In(CH3)3/Nb(110) (clean surface) (coverage 0.81 per nm², intact) was studied in r²SCAN+rVV10 (remark: at best metastable, as a reacted form is lower in r2SCAN+rVV10), where its total Bader charge summed over the adsorbate atoms, net of nuclear charge equals -0.86 e and its work function change upon adsorption equals -0.47 eV.

SiH3N(CH3)2 adsorbed on a Ni/Si-terminated NiSi(111) slab already carrying 1.9 Me-amd per nm² (1.54 nm² cell, Me-amd: N,N'-dimethylacetamidinate) was studied in rev-vdW-DF2 (remark: this method missed its lab check on clean surfaces; the layer rearranges into a higher form than its reference, and a lower one may exist; an adsorbed state may be short-lived; the search may have missed a lower arrangement of the layer), where its adsorption energy ΔE_ads (exothermic negative) equals -0.98 eV.

Within r²SCAN+rVV10, the reaction N-W(NtBu)2(NMe2)* + NH3 + NH3 → N-W(NtBu)2(NH2)* + HNMe2 + NH3 (co-reactant's ligand exchange; following N-H* + W(NtBu)2(NMe2)2 → N-W(NtBu)2(NMe2)* + HNMe2; the grafted W is bonded to one NH of the surface) on (0001) surface of β-Si3N4 covered with NH2 (6.0 nm⁻²) and NH (6.0 nm⁻²) (1.50 nm² cell) is found to have a vacuum-aligned highest occupied eigenvalue of the initial slab of -4.32 eV, a vacuum-referenced LUMO level of the slab prior to the reaction of -0.79 eV and a change in outward electric dipole moment per cell on forming the activated complex from the unreacted surface of 0.11 e Å.

A Ti atom (in F3Ti; bonded to 3 F, and to 2 O of the surface) of the adsorbed product of the step O-H* + TiF4 → O-TiF3* + HF on hydroxylated anatase TiO2(001) surface (4.7 terminal OH/nm²) (coverage 0.78 per nm²) was studied in PBEsol ΔSCF on r²SCAN+rVV10 geometries (remark: not checked against measurements; the real surface's full reconstruction is left out; the product may have lower forms; less sure, as electrons probably drifted into a level that the hole pulls down; less sure for a transition metal in a compound), where its Ti 2p3/2 CLS relative to Ti coordinated to 4 F in an isolated TiF4 molecule equals -3.27 eV.

Within r²SCAN+rVV10, a surface Co atom (bonded to 9 Co, and to 2 C of the adsorbate; 0.2 Å above the adsorbate-free surface's top heavy atom) beside the adsorbed product of the step ZnEt2 → ZnEt* + Et* on uncovered (0001) face of cobalt (coverage 1.19 per nm²) (remark: the product may have lower forms) is found to have a lower end of the Co–Co bond-length range of 2.48 Å, an upper end of the Co–Co bond-length range of 2.51 Å, a shortest Co(surface)–C(adsorbate) bond length of 2.17 Å and a d_max(Co–C_ads) of 2.36 Å.

the gas-phase dissociative ionization e⁻ + SiMe3(OAc) → SiMe3⁺ + OAc + 2 e⁻ was studied in CCSD(T)//ωB97X-D3(BJ) (remark: not checked against measurements), where its thermochemical threshold Eth(0 K) equals 11.61 eV.

Within r²SCAN+rVV10, the reaction (O)2Zr(NMe2)2* + H2O → (O)2Zr(NMe2)(OH)* + HNMe2 (co-reactant's ligand exchange; following O-H* + Zr(NMe2)4 → O-Zr(NMe2)3* + HNMe2 and then O-H* + O-Zr(NMe2)3* → (O)2Zr(NMe2)2* + HNMe2; the grafted Zr is bonded to two O and one OH of the surface) on amorphous SiO2 with a surface OH density of 4.1 nm⁻² (1.45 nm² cell) (remark: one patch of a glass that a learned potential made) is found to have a new Zr-O bond length in the product of 2.02 Å and a new H-O bond length in the product of 0.99 Å.

Within PBEsol + Kubo-Greenwood, Nb randomly substituted for W in tungsten in #229 (25.0 per 100 lattice sites, atoms at rest, averaged over directions) (remark: spin-orbit coupling, which is left out, would probably raise it) is found to have an electrical resistivity in the T → 0 limit of 5.3 μΩ·cm and a ratio of residual resistivity ρ0 to defect content of 0.21 μΩ cm per % of sites.